With r²SCAN, we obtain for N_O in tetragonal ZrO2 a number of unpaired electrons (q = +5) of 0.0, a number of unpaired electrons (q = +4) of 1, a number of unpaired electrons (q = +3) of 0.0, a number of unpaired electrons (q = +2) of 1, a number of unpaired electrons (q = +1) of 0.0 and a number of unpaired electrons (q = -1) of 0.0.

With r²SCAN, we obtain for Ti_B in zinc-blende BP [F-43m] a number of unpaired electrons (q = +1) of 0.0 and a number of unpaired electrons (q = 0) of 1.

With r²SCAN, we obtain for interstitial Ru in wurtzite InN [P63mc] (remark: the spin is unsure; a lower state may be missing) a number of unpaired electrons (q = +4) of 2, a number of unpaired electrons (q = +3) of 1, a number of unpaired electrons (q = +2) of 0.0, a local magnetic moment on the Ru atom in charge state +4, within its PAW sphere of 1.18 μB and a local magnetic moment on the Ru atom in charge state +3, within its PAW sphere of 0.66 μB.

Calculations on Ba_Si in 4H-SiC (substitutional site 2a, coordination number 4 with C ligands, mean bond length at the site 1.88 Å) with r²SCAN (remark: the spin is unsure) yield a number of unpaired electrons (q = +1) of 3, a number of unpaired electrons (q = 0) of 2, a number of unpaired electrons (q = -1) of 1, a number of unpaired electrons (q = -2) of 0.0, a local magnetic moment on the Ba atom in charge state +1, within its PAW sphere of 0.18 μB and a local magnetic moment on the Ba atom in charge state 0, within its PAW sphere of 0.13 μB.

Calculations on B on O's site in HfZrO4 [P-1] (an ordered alloy, on the 2i site with 1 Hf + 2 Zr + 1 O neighbours at a mean 2.20 Å) with r²SCAN yield a number of unpaired electrons (q = +5) of 0.0, a number of unpaired electrons (q = +3) of 0.0, a number of unpaired electrons (q = +1) of 0.0, a number of unpaired electrons (q = 0) of 1, a number of unpaired electrons (q = -1) of 0.0 and a number of unpaired electrons (q = -3) of 0.0.

Calculations on Pb on In's site in zinc-blende InP [F-43m] with r2SCAN+rVV10 yield a number of unpaired electrons (q = +1) of 0.0 and a number of unpaired electrons (q = 0) of 1.

With r2SCAN+rVV10, we obtain for C_N in h-BN [P63/mmc] a number of unpaired electrons (q = 0) of 1, a number of unpaired electrons (q = -1) of 0.0 and a local magnetic moment on the C atom in charge state 0, within its PAW sphere of 0.31 μB.

With r²SCAN, we obtain for Li_Si in beta-Si3N4 (remark: the spin is unsure) a number of unpaired electrons (q = +3) of 0.0, a number of unpaired electrons (q = 0) of 3, a number of unpaired electrons (q = -1) of 2, a number of unpaired electrons (q = -2) of 1, a number of unpaired electrons (q = -3) of 0.0 and a local magnetic moment on the Li atom in charge state 0, within its PAW sphere of -0.01 μB.

Calculations on Ti on Hf's site in monoclinic HfO2 [P21/c] with r²SCAN (remark: the spin is unsure) yield a number of unpaired electrons (q = 0) of 0.0, a number of unpaired electrons (q = -1) of 1, a number of unpaired electrons (q = -2) of 2, a local magnetic moment on the Ti atom in charge state -1, within its PAW sphere of 0.88 μB and a local magnetic moment on the Ti atom in charge state -2, within its PAW sphere of 1.48 μB.

With r²SCAN, we obtain for P_i in ordered In0.125Al0.875N [Cm] (ordered alloy) (remark: the spin is unsure; a lower state may be missing; the guest may have taken a host atom's site) a number of unpaired electrons (q = +5) of 0.0.

With r²SCAN, we obtain for interstitial Mo in diamond-cubic Ge [Fd-3m] (remark: the spin is unsure; a lower state may be missing) a number of unpaired electrons (q = +1) of 1 and a local magnetic moment on the Mo atom in charge state +1, within its PAW sphere of 0.55 μB.

With r²SCAN, we obtain for Ca_Ga in gallium arsenide (GaAs) a number of unpaired electrons (q = +1) of 0.0.

With r2SCAN+rVV10, we obtain for Ba_W in 2H-WSe2 (remark: the spin is unsure) a number of unpaired electrons (q = +1) of 1, a number of unpaired electrons (q = -1) of 1, a local magnetic moment on the Ba atom in charge state +1, within its PAW sphere of 0.02 μB and a local magnetic moment on the Ba atom in charge state -1, within its PAW sphere of 0.02 μB.

With r²SCAN, we obtain for Ti_i in ferroelectric LiNbO3 [R3c] (remark: the spin is unsure; a lower state may be missing; the guest may have taken a host atom's site) a number of unpaired electrons (q = +4) of 0.0.

Calculations on Sn_Ti in anatase (TiO2) with r²SCAN yield a number of unpaired electrons (q = +2) of 0.0, a number of unpaired electrons (q = +1) of 1 and a number of unpaired electrons (q = 0) of 0.0.

With r²SCAN, we obtain for Ta_i in YAG (Y3Al5O12) (remark: the spin is unsure; a lower state may be missing) a number of unpaired electrons (q = +5) of 0.0, a number of unpaired electrons (q = +4) of 1, a number of unpaired electrons (q = +3) of 0.0, a number of unpaired electrons (q = +2) of 1, a number of unpaired electrons (q = -1) of 0.0 and a local magnetic moment on the Ta atom in charge state +4, within its PAW sphere of 0.61 μB.

Calculations on Ir_Si in sinoite (Si2ON2) with r²SCAN (remark: the spin is unsure) yield a number of unpaired electrons (q = +2) of 1, a number of unpaired electrons (q = +1) of 0.0, a number of unpaired electrons (q = 0) of 1, a number of unpaired electrons (q = -2) of 1, a number of unpaired electrons (q = -3) of 2 and a number of unpaired electrons (q = -4) of 1.

With r2SCAN+rVV10, we obtain for interstitial W in wurtzite CdSe [P63mc] (remark: the spin is unsure; a lower state may be missing) a number of unpaired electrons (q = +3) of 3, a number of unpaired electrons (q = +2) of 2, a local magnetic moment on the W atom in charge state +3, within its PAW sphere of 2.54 μB and a local magnetic moment on the W atom in charge state +2, within its PAW sphere of 1.84 μB.

Calculations on As_Al in sapphire (Al2O3) with r²SCAN yield a number of unpaired electrons (q = +2) of 0.0, a number of unpaired electrons (q = 0) of 0.0, a number of unpaired electrons (q = -1) of 1, a number of unpaired electrons (q = -2) of 0.0, a number of unpaired electrons (q = -4) of 0.0 and a local magnetic moment on the As atom in charge state -1, within its PAW sphere of 0.45 μB.

With r²SCAN, we obtain for W_Sc in cubic Sc2O3 [Ia-3] (substitutional site 8a, coordination number 6 with O ligands, mean bond length at the site 2.12 Å) (remark: the spin is unsure) a number of unpaired electrons (q = +3) of 0.0, a number of unpaired electrons (q = +2) of 1, a number of unpaired electrons (q = +1) of 2, a number of unpaired electrons (q = 0) of 3, a number of unpaired electrons (q = -1) of 2 and a local magnetic moment on the W atom in charge state +2, within its PAW sphere of 0.81 μB.

With r²SCAN, we obtain for Pd_Ge in ordered Ge0.25Si0.75 [P-4m2] (ordered alloy) (remark: the spin is unsure) a number of unpaired electrons (q = +1) of 1, a number of unpaired electrons (q = 0) of 0.0, a number of unpaired electrons (q = -1) of 1, a local magnetic moment on the Pd atom in charge state +1, within its PAW sphere of 0.16 μB and a local magnetic moment on the Pd atom in charge state -1, within its PAW sphere of 0.17 μB.

Calculations on Sn_Y in yttrium aluminum nitride (YAl3N4) [Cm] (ordered alloy) with r²SCAN yield a number of unpaired electrons (q = +1) of 0.0 and a number of unpaired electrons (q = 0) of 1.

With r2SCAN+rVV10, we obtain for Ge_S in molybdenite (MoS2) [P63/mmc] (remark: the spin is unsure) a number of unpaired electrons (q = 0) of 2, a number of unpaired electrons (q = -1) of 1, a number of unpaired electrons (q = -2) of 0.0, a local magnetic moment on the Ge atom in charge state 0, within its PAW sphere of 0.36 μB and a local magnetic moment on the Ge atom in charge state -1, within its PAW sphere of 0.25 μB.

Calculations on F on Si's site in diamond cubic Si [Fd-3m] with r²SCAN yield a number of unpaired electrons (q = +1) of 0.0, a number of unpaired electrons (q = 0) of 1, a number of unpaired electrons (q = -1) of 0.0 and a local magnetic moment on the F atom in charge state 0, within its PAW sphere of 0.02 μB.

Calculations on Re_Mg in magnesium oxide (MgO) with r²SCAN (remark: the spin is unsure) yield a number of unpaired electrons (q = +4) of 1, a number of unpaired electrons (q = +3) of 2, a number of unpaired electrons (q = +2) of 3, a number of unpaired electrons (q = +1) of 2, a number of unpaired electrons (q = 0) of 1 and a number of unpaired electrons (q = -1) of 0.0.

Calculations on As_i in α-GeTe [R3m] with r2SCAN+rVV10 (remark: the spin is unsure; a lower state may be missing) yield a number of unpaired electrons (q = +1) of 0.0, a number of unpaired electrons (q = 0) of 1, a number of unpaired electrons (q = -1) of 0.0 and a local magnetic moment on the As atom in charge state 0, within its PAW sphere of 0.06 μB.

Calculations on S on O's site in rhombohedral YOF [R-3m] with r²SCAN yield a number of unpaired electrons (q = +6) of 0.0, a number of unpaired electrons (q = +4) of 0.0, a number of unpaired electrons (q = +2) of 0.0, a number of unpaired electrons (q = 0) of 0.0, a number of unpaired electrons (q = -1) of 1 and a number of unpaired electrons (q = -2) of 0.0.

With r²SCAN, we obtain for Ru_i in cuprite Cu2O (remark: the spin is unsure; a lower state may be missing) a number of unpaired electrons (q = -1) of 1 and a local magnetic moment on the Ru atom in charge state -1, within its PAW sphere of 0.77 μB.

With r2SCAN+rVV10, we obtain for Hf_As in monoclinic As2Se3 [P21/c] (4e site, 3-fold Se coordination, ⟨d⟩ = 2.42 Å) (remark: the spin is unsure) a number of unpaired electrons (q = +1) of 0.0, a number of unpaired electrons (q = 0) of 1, a number of unpaired electrons (q = -1) of 0.0, a number of unpaired electrons (q = -2) of 1, a number of unpaired electrons (q = -3) of 0.0 and a local magnetic moment on the Hf atom in charge state 0, within its PAW sphere of 0.05 μB.

With r2SCAN+rVV10, we obtain for Sn_Se in alpha-GeSe [Pnma] a number of unpaired electrons (q = 0) of 0.0, a number of unpaired electrons (q = -1) of 1, a number of unpaired electrons (q = -2) of 0.0 and a local magnetic moment on the Sn atom in charge state -1, within its PAW sphere of 0.18 μB.

Calculations on Ga_Ti in tetragonal BaTiO3 [P4mm] with r²SCAN (remark: the perfect host is probably unstable at 0 K) yield a number of unpaired electrons (q = +1) of 0.0, a number of unpaired electrons (q = 0) of 1 and a number of unpaired electrons (q = -1) of 0.0.

Calculations on Mo_Nb in ζ-Nb2O5 with r²SCAN (remark: the spin is unsure) yield a number of unpaired electrons (q = +1) of 0.0, a number of unpaired electrons (q = 0) of 1, a number of unpaired electrons (q = -1) of 2, a number of unpaired electrons (q = -2) of 3, a local magnetic moment on the Mo atom in charge state 0, within its PAW sphere of 0.71 μB and a local magnetic moment on the Mo atom in charge state -1, within its PAW sphere of 1.22 μB.